Formula & Space group & Method & Theoretical band-gap energy [eV] \\
\hline
NaB(OH)4 & P2_1/c, No. 14 & hybrid DFT (HSE06) & 7.15 \\
AgUSe3 & R-3, No. 148 & hybrid DFT (HSE06) & 1.43 \\